{"formula": "the gas-phase reaction Al(NMe2)(OH)2 → Al(OH)2 + NMe2", "xc": "CCSD(T)//PBE0-D3(BJ)", "remark": "not checked against measurements", "bond dissociation energy at 298 K (as an enthalpy) [kJ/mol]": 390.7}
{"formula": "rhombohedral TiBaO₃", "case": "lanthanum at the titanium position (La_Ti)", "xc": "DD-RSH-CAM", "remark": "a lower state may be missing; this method missed its lab check on levels", "photoluminescence linewidth at 300 K for recombination of a conduction-band electron with the defect in charge state 0 [eV]": 0.71}
{"formula": "pristine bixbyite-type Y₂O₃(111)", "case": "O atom (in C2H3O2; bonded to C, and to 2 Y of the surface) of reacted acetic acid (split into C2H3O2 (on Y) and H (on O)), coverage 0.52 per nm²", "xc": "r2SCAN ΔSCF on r2SCAN+rVV10 geometries", "remark": "not checked against measurements; other products may be lower", "EB(O 1s) − EB(O 1s, O bonded to C in AcOH gas) [eV]": -1.40, "O 1s BE shift, initial-state part (reference: O bonded to C in gas-phase AcOH) [eV]": 0.35, "electronic relaxation part of the oxygen 1s XPS shift, referenced to O attached to C in AcOH vapour [eV]": -1.75}
{"formula": "silver cluster containing 2 atoms on alpha-cristobalite SiO₂(101), single silanol density 4.9 per nm²", "case": "lowest form found, unreacted with the surface", "xc": "HSE06+D3(BJ)//r2SCAN+rVV10", "remark": "the same calculation in r2SCAN+rVV10 missed its lab check", "island binding energy per atom with respect to well-separated adatoms (> 0 if bound) [eV]": 0.92, "detachment energy of one atom to an isolated adatom [eV]": 1.85, "energy released per atom on forming the adsorbed cluster from free gas-phase atoms (positive if exothermic) [eV]": 1.22}
{"formula": "Bi₅HfLa₃", "sg": "P6₃/mcm", "case": "r2SCAN structure", "xc": "r2SCAN + Boltzmann transport with a constant mean free path", "remark": "this method missed its lab check; without dispersion, so weakly bound layers or chains may lie too far apart; the bands' parts of the mean Hall coefficient nearly cancel, so unequal scattering could change even its sign; so anisotropic that a polycrystal's value can lie far from the mean", "ordinary Hall coefficient R0 at 295 K in a weak field parallel to a (negative for electron-like carriers) [×10⁻¹⁰ m³/C]": 13.1, "initial slope dρ_H/dB of the ordinary Hall resistivity at 295 K for B ∥ c (negative if electron-like) [×10⁻¹⁰ m³/C]": -26.0, "direction-averaged ordinary low-field Hall coefficient RH at 295 K (negative for electrons) [×10⁻¹⁰ m³/C]": 0.066}
{"formula": "gaseous LaCp2", "case": "name: bis(cyclopentadienyl)lanthanum", "xc": "ωB97M-V//ωB97X-D3(BJ)", "remark": "not checked against measurements; spin-contaminated", "VEA [eV]": 0.26}
{"formula": "TlPt₅As", "sg": "P4/mmm", "case": "r2SCAN structure", "xc": "r2SCAN", "(ρ₀λ)_a, constant mean free path [×10⁻¹⁶ Ω m²]": 42.8, "ρλ along the c axis at constant λ [×10⁻¹⁶ Ω m²]": 29.6, "resistivity × mean free path (constant MFP, based on direction-averaged conductivity) [×10⁻¹⁶ Ω m²]": 37.3}
{"formula": "Ir", "sg": "Fm3̄m", "case": "under a constant hydrostatic pressure of 4 GPa, in shear on (111) along [11-2], other stresses relaxed, stress and strain counted from the hydrostatic state", "xc": "r2SCAN", "remark": "past the first instability in r2SCAN", "ε⊥ (normal to the slip plane) at shear strain γ = 12.2% [%]": 1.2, "ε⊥ (normal to the slip plane) at shear strain γ = 14% [%]": 1.6, "ε⊥ (normal to the slip plane) at shear strain γ = 15.1% [%]": 1.9, "ε⊥ (normal to the slip plane) at shear strain γ = 17.5% [%]": 2.5}
{"formula": "H_i in a melt-quenched a-InGaZnO₄ model, dT/dt = -270 K/ps during the quench", "case": "168-atom sample no. 5, Fermi level at the conduction band minimum, against ½H2", "xc": "DD-PBE0", "remark": "a learned potential made the glass; the activation energy is too high, to judge by measurements; the highest saddle's energy is only estimated", "E_f + Em (lowest formation energy, long-range migration barrier), q = +1 [eV]": 0.50}
{"formula": "the reaction Al(CH3CH(CH2)CH3)3Cl* → Al(CH3CH(CH2)CH3)2Cl* + CH3CH(CH2)CH3* on Al/Ni-terminated NiAl(110)", "xc": "RPBE//rev-vdW-DF2", "remark": "only an estimate, as no saddle converged", "activation energy from the adsorbed reactant [eV]": 0.29}
{"formula": "lutetium-doped wurtzite GaN (16.7% of cation sites)", "case": "(0001) film at -2% biaxial strain, one quasi-random Ga40Lu8N48 cell, single domain", "xc": "LDA", "remark": "not checked against measurements", "piezoelectric tensor component e33 [C/m²]": 0.81, "piezoelectric tensor component e31 [C/m²]": -0.61, "piezoelectric tensor component e15 [C/m²]": -0.43, "e31,f [C/m²]": -0.92}
{"formula": "polar orthorhombic (Pca21) ZrO2 with Y on 6.25% of the cation sites and compensating vacancies on 1.56% of the O sites", "case": "(111) film at +1% biaxial strain, one quasi-random Zr30Y2O63 cell", "xc": "r2SCAN+rVV10", "Z*(Y), mean [e]": 3.98, "Z*(Zr), mean [e]": 5.34, "Z*(O), mean [e]": -2.67}
{"formula": "gas-phase reaction MoCp(CO)2(NO) → MoCp(CO)(NO) + CO", "xc": "r2SCAN+rVV10//PBE0-D3(BJ)", "remark": "the same calculation in ωB97M-V missed its lab check; a ground state's spin is unsure", "reaction enthalpy ΔrH at T = 298 K [kJ/mol]": 239.8}
{"formula": "(100)-oriented TiO₂/ZrO₂ superlattice in the rutile structure", "case": "3 and 1 cation planes in turn, stress-free, space group P2, the ideal rutile cell's axes", "xc": "r2SCAN+rVV10", "remark": "this method missed its lab check; the cell is polar, so this may be a frozen ferroelectric's response; undoped rutile TiO2 comes out much too soft", "soft-mode frequency ωs in the a direction [cm⁻¹]": 159, "frequency of the b-polarised soft phonon [cm⁻¹]": 159, "soft phonon frequency for polarization along c [cm⁻¹]": 108, "soft-mode fraction of the ionic dielectric constant along a": 0.26, "soft-mode dielectric strength normalised to the sum over all polar phonons (E ∥ b)": 0.41, "relative weight of the soft mode in the phonon part of the permittivity (E ∥ c)": 0.22}
{"formula": "gaseous Ir(acac)(C2H4)", "case": "name: (acetylacetonato)(ethylene)iridium", "xc": "ωB97X-D3(BJ)", "shortest Ir–O bond length (central atom to ligand) [Å]": 1.945, "center-to-ligand d_max(Ir–O) [Å]": 2.036, "distance from central Ir to ligand C [Å]": 2.081, "smallest C2H4-Ir-O angle [degrees]": 91, "largest C2H4-Ir-O angle [degrees]": 175, "∠O–Ir–O [degrees]": 94}
{"formula": "Si(110)-H surface with 3.2 nm⁻² of additional adsorbed H on top of one H per top Si atom", "case": "removal of one surface atom as SiH3(g), 1.25 nm² cell", "xc": "HSE06//r2SCAN+rVV10", "remark": "not checked against measurements; a rebuilt layer, which a real surface needn't reach; an upper bound", "removal energy of the most easily removed site found, with surface species providing any ligands [eV]": 2.88}
{"formula": "amorphous oxide with a metal composition of In:Ga:Zn = 1:1:4", "case": "O atom (bonded to 4 Zn; 3.86 Å from the defect) at interstitial H (charge -1; as a hydroxyl; nearest metals Zn at 2.2 Å, Zn at 2.7 Å, In at 2.7 Å, Zn at 2.7 Å and Zn at 2.8 Å)", "xc": "LAK on r2SCAN geometries", "remark": "such values missed their lab check; a learned potential made the glass; it may ionize in a larger cell; metals trap two of the electrons, and in HSE06 such forms are almost never as stable as charge +1", "¹⁷O quadrupolar coupling constant C_Q [MHz]": -1.49}
{"formula": "O vacancy in amorphous In–Ga–Zn–O with a cation ratio In:Ga:Zn of 2:3:1", "case": "174-atom sample no. 7, Fermi level at the conduction band minimum, against ½O2", "xc": "DD-PBE0", "remark": "a learned potential made the glass; not checked against measurements; a lower path may be missing", "E_f + Em (lowest formation energy, long-range migration barrier), q = +2 [eV]": 4.55}
{"formula": "Rh₃Y₂Ge", "sg": "R3̄m", "case": "(10-10) top surface, current along [-12-10], single crystal with fully diffuse surfaces", "xc": "r2SCAN + a Boltzmann size-effect model", "remark": "not checked against measurements; its bulk resistivity comes from a calculation that missed its lab check", "electrical resistivity at T = 295 K for a square cross-section interconnect line with 5 nm width [micro-ohm cm]": 86.6, "electrical resistivity at T = 295 K for a square cross-section interconnect line with 10 nm width [micro-ohm cm]": 62.1, "electrical resistivity at T = 295 K for a square cross-section interconnect line with 20 nm width [micro-ohm cm]": 50.2}
{"formula": "O-vacancy defect near the interface of an amorphous Al₂O₃ film on amorphous InGaZnO₄", "case": "6.6 Å into the amorphous InGaZnO4 from interface 2", "xc": "TASK", "remark": "one site in one model; the glass itself may hold the carrier; includes a wider rearrangement of the stack; a lower structure may be missing; the same calculation in HSE06 missed its lab check", "ε(+2/0) − E_VBM, a-InGaZnO₄ [eV]": 1.94}
{"formula": "amorphous oxide with a metal composition of In:Ga:Zn = 1:3:6", "case": "O atom (bonded to 2 Ga and 2 Zn; 2.80 Å from the defect) at an O vacancy holding one H (charge +1; as H on metal; the missing O was bonded to 2 Ga and 1 Zn; nearest metals Ga at 1.8 Å, Zn at 2.3 Å, Ga at 2.3 Å, Zn at 3.1 Å and Ga at 3.1 Å)", "xc": "r2SCAN", "remark": "not checked against measurements; a learned potential made the glass; without the cell's charged background, about 0.2 eV higher per unit of positive charge; with the core hole its sign may differ", "initial-state O 1s binding energy relative to the average for oxygen in the defect-free film [eV]": 0.46, "defect-induced initial-state shift in the O 1s binding energy of the same atom [eV]": -0.03}
{"formula": "the gas-phase protolysis Cu(acac)2 + HCOOH → Cu(HCOO)(acac) + Hacac", "case": "Hacac: acetylacetone (enol), acac: acetylacetonate", "xc": "transition-state theory with Eckart tunneling on PBE0-D3(BJ)//ωB97X-D3(BJ)", "remark": "the same calculation in ωB97M-V missed its lab check on rates; overstated, as the saddle lies below the reactants", "log10(k∞/cm³ molecule⁻¹ s⁻¹) at 100 °C": -14.9, "log10(k∞/cm³ molecule⁻¹ s⁻¹) at 200 °C": -14.8, "log10(k∞/cm³ molecule⁻¹ s⁻¹) at 300 °C": -14.8, "log10(k∞/cm³ molecule⁻¹ s⁻¹) at 400 °C": -14.7}
{"formula": "amorphous-phase In₂O₃", "case": "O atom (bonded to 4 In; 3.43 Å from the defect) at interstitial H (charge +1; as a hydroxyl; nearest metals In at 2.6 Å, In at 2.7 Å, In at 2.8 Å, In at 2.9 Å and In at 3.1 Å)", "xc": "r2SCAN", "remark": "not checked against measurements; a learned potential made the glass; without the cell's charged background, about 0.2 eV higher per unit of positive charge; with the core hole its sign may differ", "initial-state O 1s binding energy relative to the average for oxygen in the defect-free film [eV]": 0.28, "defect-induced initial-state shift in the O 1s binding energy of the same atom [eV]": 0.24}
{"formula": "vitreous TiO₂", "case": "reaction Ti-O + H2 → Ti-H + H-O of one molecule with one Ti-O bond, at one 2.22 Å bond picked as typical, with the attacked Ti bonded to 6 O, and the leaving O to 4 Ti at angles of 101°, 109° and 141° to the bond", "xc": "PBE0-D3(BJ) on r2SCAN+rVV10 geometries", "remark": "not checked against measurements; a learned potential made the glass; the search is unsure in glasses with a metal; includes a lasting rearrangement of the glass", "insertion energy of the intact molecule from the gas phase to a site beside the bond in the empty glass [eV]": 0.12}
{"formula": "La-substituted m-phase ZrO₂ (P21/c) with a La cation fraction of 12.5% and a compensating O-vacancy fraction of 3.12%", "case": "clamped to the polar phase's (001) plane at -2% biaxial strain, in its own lowest orientation, one quasi-random Zr28La4O62 cell", "xc": "r2SCAN+rVV10", "remark": "not checked against measurements", "mean static dielectric constant at fixed strain": 23.2, "zero-frequency out-of-plane permittivity, strain-clamped, with the long axis along the film normal and an in-plane twofold axis": 19.6, "one third of the trace of the optical dielectric tensor": 4.81, "smallest principal component of the clamped static dielectric tensor": 18.9, "middle eigenvalue of the static dielectric tensor at fixed strain": 21.7, "greatest principal value of the static relative permittivity tensor at zero strain change": 29.0}
{"formula": "isolated system of one neutral chlorine atom and one neutral rubidium atom", "case": "lowest electronic state found, spin-unrestricted", "xc": "scalar-relativistic Hartree-Fock", "remark": "unlike r2SCAN's", "twice the total spin projection (2S_z) at 0.45 Å": 2}
{"formula": "monoclinic HfO₂", "case": "nitrogen–nitrogen defect pair (Nᵢ–Nᵢ), charge +4, Ci symmetry, atom: one of the defect's two N, with 2 O, 1 N and 4 Hf as neighbours", "xc": "r2SCAN", "single-atom spring constant k_max along the stiffest direction with all other atoms clamped [eV/Å²]": 37.9, "on-site force constant along the intermediate principal axis (all other atoms fixed) [eV/Å²]": 28.9, "on-site force constant along the softest direction (all other atoms fixed) [eV/Å²]": 24.1}
{"formula": "isolated system of one neutral hydrogen atom and one neutral copper atom", "case": "lowest electronic state found, classical scattering by the repulsive part of the potential, by centre-of-mass energy", "xc": "scalar-relativistic r2SCAN", "remark": "not checked against measurements", "elastic momentum-transfer cross section Qm at 100 eV [Å²]": 0.713, "elastic momentum-transfer cross section Qm at 300 eV [Å²]": 0.340, "elastic momentum-transfer cross section Qm at 1000 eV [Å²]": 0.125, "elastic momentum-transfer cross section Qm at 3000 eV [Å²]": 0.0379}
{"formula": "a single Mo adatom at a close-packed step, with Ni in every second site of its edge, of Mo(110)", "xc": "transition-state theory on RPBE with PBEsol's prefactor", "remark": "the same calculation in r2SCAN+rVV10 missed its lab check on barriers; the adatom is metastable, as it's lower once it enters or rearranges the surface; the added element's arrangement is assumed; the prefactor is assumed, and may be tenfold off", "push-out rate per path for descending the step at 25 °C [s⁻¹]": 3.8e+08, "push-out rate per path for descending the step at 100 °C [s⁻¹]": 2.1e+09, "push-out rate per path for descending the step at 250 °C [s⁻¹]": 1.5e+10, "push-out rate per path for descending the step at 400 °C [s⁻¹]": 4.6e+10}
{"formula": "monoclinic (P21/c) HfO2 with Mg on 6.25% of the cation sites and Ta on 12.5% of the cation sites", "case": "stress-free, one quasi-random Hf26Ta4Mg2O64 cell", "xc": "HSE06", "remark": "not checked against measurements", "calculated bandgap energy (counting any defect levels) [eV]": 5.20}
{"formula": "decomposition of surface-bound SiH₄ to surface-bound SiH₃ and hydrogen adatom on W(110)", "xc": "rev-vdW-DF2", "remark": "not checked against measurements", "reaction energy relative to isolated adsorbed species, without coadsorbate interactions [eV]": -0.36}
{"formula": "gaseous SnF4(py)", "case": "name: tetrafluoro(pyridine)tin", "xc": "binary-encounter-Bethe (BEB) theory on Hartree-Fock orbitals with an ωB97M-V threshold", "remark": "not checked against measurements", "σ_ion (total, electron impact, 100 eV) [Å²]": 16.5, "σ_ion (total, electron impact, 200 eV) [Å²]": 14.4, "σ_ion (total, electron impact, 500 eV) [Å²]": 9.07, "σ_ion (total, electron impact, 1000 eV) [Å²]": 5.67}